Relaxed structures from a DFT study of interstitial H near the interface of amorphous Al2O3 on monolayer MoS2

They can include metastable forms and reference structures, such as a clean host or a free molecule. Learned potentials proposed many of the starting structures, and made any amorphous part.

A periodic cell (Al120H17Mo32O188S64, charge -1), relaxed in HSE06+D3(BJ):
421
Lattice="12.6898 10.9897 0 -12.6898 10.9897 0 0 0 19.6064" pbc="T T T"
S 0.478 7.123 1.539
S 0.478 18.113 1.547
S 0.458 1.646 1.622
S -4.286 4.377 1.559
S -1.103 4.376 1.555
S 2.057 4.371 1.579
S -5.872 7.124 1.568
S -2.709 7.134 1.558
S 3.661 7.113 1.552
S 6.823 7.12 1.569
S -10.612 9.865 1.565
S -7.451 9.87 1.565
S -4.287 9.875 1.568
S -1.144 9.875 1.575
S 2.075 9.867 1.564
S 5.244 9.869 1.559
S 8.408 9.87 1.565
S -9.037 12.623 1.56
S -5.868 12.623 1.567
S -2.7 12.622 1.574
S 0.45 12.639 1.628
S 3.652 12.625 1.559
S 6.821 12.622 1.56
S 9.991 12.619 1.565
S -7.455 15.363 1.565
S -4.282 15.366 1.568
S -1.104 15.368 1.566
S 2.054 15.365 1.586
S 5.23 15.366 1.563
S -2.704 18.122 1.565
S 3.657 18.108 1.558
S -1.138 20.859 1.575
Mo -2.694 3.469 3.096
Mo 0.472 3.481 3.129
Mo 3.648 3.461 3.108
Mo -4.284 6.206 3.099
Mo -1.11 6.215 3.08
Mo 2.065 6.213 3.089
Mo 5.235 6.201 3.104
Mo -9.03 8.945 3.101
Mo 3.662 8.941 3.09
Mo -5.867 8.958 3.107
Mo -2.706 8.959 3.113
Mo 0.46 8.951 3.08
Mo 6.825 8.957 3.103
Mo 9.986 8.959 3.116
Mo -10.621 11.707 3.097
Mo -7.456 11.705 3.101
Mo -4.288 11.704 3.109
Mo -1.124 11.698 3.12
Mo 2.067 11.709 3.096
Mo 5.234 11.703 3.096
Mo 8.402 11.703 3.101
Mo 11.569 11.697 3.112
Mo -5.87 14.451 3.108
Mo -2.693 14.459 3.108
Mo 0.472 14.471 3.137
Mo 3.648 14.45 3.108
Mo 6.818 14.451 3.102
Mo -4.282 17.196 3.104
Mo -1.108 17.205 3.091
Mo 2.065 17.205 3.096
Mo 5.233 17.191 3.106
Mo 0.465 19.943 3.085
S 0.476 1.63 4.647
S -4.281 4.374 4.64
S -1.119 4.411 4.625
S 2.068 4.399 4.647
S -5.868 7.122 4.641
S -2.691 7.121 4.631
S 0.475 7.127 4.622
S 3.648 7.119 4.637
S 6.821 7.124 4.641
S 2.054 9.849 4.586
S -10.636 9.854 4.597
S -7.455 9.874 4.642
S -1.108 9.862 4.644
S 5.234 9.871 4.636
S -9.039 12.614 4.633
S -5.874 12.62 4.647
S -2.703 12.626 4.646
S 3.652 12.611 4.63
S 6.816 12.619 4.64
S 9.988 12.628 4.633
S -7.457 15.362 4.647
S -4.281 15.366 4.648
S -1.117 15.399 4.638
S 5.234 15.36 4.646
S -2.692 18.113 4.639
S 0.477 18.12 4.63
S 3.649 18.108 4.643
S -1.106 20.856 4.645
S -4.287 9.875 4.654
S 8.402 9.877 4.651
S 0.476 12.618 4.652
S 2.071 15.388 4.652
H -10.723 10.641 6.582
H 1.974 10.602 6.562
H -4.364 6.987 6.775
H -4.374 17.991 6.81
H 9.09 13.222 7.143
O -1.314 3.548 7.337
H -9.459 13.339 7.322
H -3.462 13.345 7.274
H 3.249 13.335 7.288
O 2.277 13.625 7.312
O 2.265 2.647 7.353
O 2.288 10.889 7.427
O -1.355 14.566 7.385
O -10.413 10.912 7.454
O -1.037 6.599 7.694
O -4.178 6.902 7.717
O -2.135 9.156 7.66
O 10.553 9.161 7.674
O -1.048 17.598 7.686
O -0.339 0.669 7.839
O -7.952 13.049 7.797
O 4.723 13.041 7.758
O -4.184 17.906 7.751
O 0.749 19.903 7.843
O 0.746 8.912 7.867
O -0.33 11.646 7.854
O 9.455 12.727 7.878
O -3.16 12.75 7.963
O -6.058 15.578 8.049
O 6.616 15.572 8.018
O 3.841 4.798 8.133
Al -0.677 4.916 8.129
O 1.075 5.362 8.069
O 3.827 15.78 8.101
O 1.061 16.35 8.058
Al 1.354 1.33 8.22
Al -1.413 2.073 8.195
Al -2.457 7.566 8.189
Al -0.698 9.896 8.23
Al 1.376 12.299 8.176
Al -0.699 15.929 8.164
Al -2.455 18.562 8.218
Al -0.689 20.882 8.224
Al 0.768 7.162 8.307
O 2.721 7.587 8.322
Al -1.3 13.112 8.301
Al 0.757 18.152 8.287
O 2.725 18.582 8.303
O -8.124 9.926 8.431
O 4.536 9.914 8.422
Al -7.448 14.617 8.433
Al 5.226 14.609 8.403
Al 2.177 4.053 8.497
Al -10.188 9.389 8.469
Al 2.51 9.387 8.475
Al 2.161 15.031 8.459
Al -5.586 6.096 8.61
O -7.089 7.157 8.575
O 5.598 7.154 8.596
Al -5.58 17.092 8.65
Al -7.52 11.628 8.721
Al 5.14 11.622 8.694
Al 3.942 6.425 8.786
Al 3.942 17.41 8.75
O 6.805 12.104 9.122
O 0.51 13.748 9.092
O 0.521 2.801 9.172
O -5.855 12.118 9.169
Al -7.174 8.748 9.371
Al 5.503 8.751 9.368
Al 8.517 12.44 9.381
Al -4.136 12.457 9.428
O 2.359 12.108 9.637
O -10.319 12.123 9.658
O -1.122 4.869 9.855
O -2.597 7.244 9.892
O -1.112 15.886 9.903
O -2.591 18.215 9.912
O -1.78 1.971 9.95
O 0.231 7.337 10.005
O -0.678 9.924 10.013
O 0.212 18.327 9.971
O -0.654 20.925 10.003
O 9.351 11.086 10.117
O -1.737 12.985 10.061
O 2.618 3.77 10.181
O -5.811 9.384 10.236
O 6.857 9.404 10.219
O -10.536 9.685 10.218
O 2.151 9.672 10.232
O -3.314 11.091 10.173
O -7.443 14.395 10.221
O 5.218 14.376 10.187
O 2.574 14.744 10.15
O -5.106 6.223 10.308
O -5.115 17.226 10.353
O 3.691 6.177 10.54
O -7.829 11.544 10.524
O 4.842 11.545 10.499
O 3.704 17.147 10.499
Al 1.539 13.357 10.619
O 8.009 13.612 10.619
Al 1.593 2.386 10.654
Al -0.927 3.336 10.703
O -4.649 13.619 10.675
Al -1.17 6.445 10.754
Al -1.428 11.312 10.836
Al 11.249 11.321 10.791
Al -1.017 14.409 10.826
Al -1.155 17.48 10.831
O -8.045 8.577 10.888
O 4.633 8.59 10.884
Al 0.576 8.873 10.904
Al -9.574 11.148 10.945
Al 3.101 11.163 10.947
Al -6.47 12.947 10.88
Al 6.195 12.93 10.856
Al 0.58 19.829 10.895
Al 8.222 10.153 11.041
Al 3.99 4.467 11.124
Al -4.459 10.147 11.068
Al 3.955 15.438 11.091
Al -3.769 7.18 11.31
Al -3.763 18.179 11.329
O 0.197 0.968 11.361
O 0.239 11.886 11.383
Al 3.413 7.582 11.638
Al 3.411 18.537 11.606
Al -7.074 9.987 11.733
Al 5.612 10.005 11.711
O 0.482 3.282 11.831
Al -5.874 5.646 11.776
O -3.531 8.873 11.826
O 9.167 8.888 11.76
O 0.454 14.245 11.828
Al -5.854 16.656 11.839
O -2.157 3.589 12.024
O -5.631 11.196 11.995
O 7.047 11.228 11.955
O 1.75 18.883 12.027
O -2.459 6.28 12.099
O 1.753 7.955 12.13
O 2.605 12.683 12.129
Al -3.86 14.172 12.124
Al 8.822 14.155 12.052
O -2.175 14.648 12.139
O -2.48 17.283 12.142
O -0.137 5.727 12.242
O -10.082 12.68 12.151
O 5.316 5 12.307
O -0.64 8.439 12.306
O 5.301 15.972 12.258
O -0.134 16.742 12.305
O -0.677 19.392 12.275
O -8.806 10.359 12.419
O 3.889 10.374 12.405
O 10.638 10.899 12.438
O -2.033 10.855 12.497
O 2.872 4.402 12.648
O -6.789 13.31 12.633
O 5.858 13.309 12.609
O 2.845 15.393 12.625
O -4.994 4.359 12.669
O -4.968 6.833 12.723
O -4.983 15.363 12.727
O 7.738 6.855 12.776
Al 0.747 1.578 12.911
Al 0.775 12.534 12.916
Al -2.142 9.133 13.008
Al 10.528 9.185 12.992
Al 0.994 4.46 13.095
Al -1.754 4.99 13.085
Al 0.457 7.188 13.12
O 6.188 9.095 13.148
Al 0.965 15.44 13.1
O -6.517 9.054 13.175
O -3.859 12.818 13.219
O 8.806 12.837 13.185
Al -1.732 16.087 13.209
Al 0.501 18.262 13.221
O 4.006 7.164 13.315
O 3.97 18.135 13.302
Al -5.604 12.27 13.619
Al 7.069 12.291 13.597
Al -9.495 13.729 13.619
Al 3.191 13.726 13.592
Al -2.369 12.05 13.716
Al 10.299 12.071 13.674
Al -6.586 14.847 13.708
Al 6.061 14.847 13.664
O 1.423 11.033 13.795
O -11.31 11.075 13.799
Al -9.581 10.868 13.854
Al 3.156 10.86 13.862
O -0.717 1.599 14.041
Al 3.386 5.622 14.004
Al 3.333 16.606 14.007
O 1.462 2.893 14.128
Al -4.602 5.761 14.084
O 1.554 5.912 14.118
Al -7.845 8.441 14.13
Al 4.918 8.443 14.132
O -0.683 12.526 14.074
O 1.466 13.846 14.118
Al -4.546 16.8 14.151
O 1.517 16.833 14.17
O -0.523 4.381 14.293
O -3.062 4.859 14.296
O 9.304 8.92 14.328
O -0.526 15.299 14.34
O -3.222 8.653 14.441
O -3.048 15.831 14.396
H 1.017 19.325 14.388
O 4.349 3.909 14.479
O 4.316 14.903 14.458
O -0.61 7.16 14.646
O -8.96 12.313 14.642
O 3.74 12.321 14.642
Al -5.264 9.164 14.726
Al 7.49 9.236 14.69
O -0.939 17.903 14.675
O -1.023 20.741 14.747
O -5.773 10.931 14.783
O 6.91 10.975 14.778
O -5.807 13.633 14.83
O 6.861 13.659 14.797
O -6.099 16.287 14.833
O 6.532 16.281 14.778
O -9.097 9.527 14.909
O 3.668 9.529 14.913
O -0.981 9.757 14.9
Al 0.261 10.944 15.089
Al -12.507 10.971 15.067
O -2.934 11.402 15.197
O 9.79 11.464 15.189
Al -0.137 2.857 15.367
O 6.043 8.277 15.448
Al -0.105 13.797 15.378
O -6.729 8.275 15.462
Al 0.032 5.659 15.656
O -4.25 6.608 15.689
Al -2.575 7.139 15.708
Al 0.012 16.567 15.701
Al -0.111 19.352 15.704
O 3.627 5.875 15.8
O 3.62 16.872 15.799
O -4.145 17.61 15.761
Al 9.971 9.775 15.913
Al -2.421 17.945 15.899
Al -2.801 4.375 16.015
Al -0.167 8.384 15.972
Al -2.687 9.78 15.988
Al -2.791 15.273 16.088
O 0.429 1.319 16.223
O -1.917 2.851 16.206
Al 4.413 4.348 16.244
O 1.146 9.623 16.18
O -1.912 13.745 16.222
Al 4.418 15.349 16.215
O 0.495 12.269 16.254
O 1.029 20.737 16.312
O -1.701 5.694 16.383
O -4.482 9.626 16.383
O 8.211 9.685 16.417
Al -8.635 12.437 16.395
Al 4.082 12.452 16.39
O 0.65 4.13 16.459
Al -9.905 9.549 16.468
Al 2.88 9.536 16.48
O 0.676 15.053 16.484
O 0.902 17.979 16.543
Al -5.618 5.555 16.56
O 0.946 7.009 16.604
Al -5.655 11.019 16.618
Al 7.057 11.058 16.614
Al -5.687 13.755 16.593
Al 7.018 13.787 16.559
Al -5.581 16.52 16.605
O -1.661 16.507 16.62
O -1.763 19.369 16.644
O -1.815 8.347 16.739
Al -2.87 12.343 16.674
Al 9.844 12.398 16.656
O 3.346 3.03 16.795
O -4.372 4.182 16.757
O 3.367 14.028 16.809
O -4.371 15.119 16.82
O -6.978 12.322 16.872
O 5.732 12.349 16.872
O 5.9 15.117 17.025
Al 2.62 6.619 17.09
Al -7.191 8.099 17.144
Al 5.586 8.107 17.132
O -4.555 12.422 17.132
O 8.155 12.479 17.111
O -6.793 15.101 17.051
Al 2.571 17.616 17.058
O -9.71 11.205 17.162
O 3.012 11.202 17.175
O 3.63 8.145 17.284
O -9.128 8.162 17.273
O 10.562 10.999 17.437
O -2.159 10.951 17.478
Al 1.944 3.806 17.589
O -6.409 6.69 17.633
O 5.915 9.816 17.65
Al -11.403 11.708 17.615
Al 1.977 14.814 17.612
O 6.327 6.688 17.654
O -6.777 9.797 17.663
Al 1.367 11.775 17.669
H -1.375 10.824 18.035
H 11.279 10.887 18.073
O 2.589 5.282 18.175
O 2.562 16.312 18.182
H -7.309 10.249 18.321
H 5.404 10.236 18.344
O 1.491 2.321 18.495
O 1.562 13.342 18.557
O 0.352 10.828 18.681
H 0.341 20.882 18.712
O -12.309 10.842 18.805
H 0.616 10.027 19.126
H 1.029 2.313 19.346
H 1.052 13.341 19.382
